Calculations on tetragonal Fr<sub>2</sub>K<sub>2</sub>OI<sub>2</sub> in I4/mmm with r2SCAN+rVV10 yield an electron density of states mass of 0.32 m_e, an effective density of conduction states at 300 K of 4.5e+18 per cm³, a distance to the next conduction band of 0.55 eV, a hole mass of 5.1 m_e, a hole density of states mass of 6.2 m_e and an effective density of valence states at 300 K of 3.9e+20 per cm³.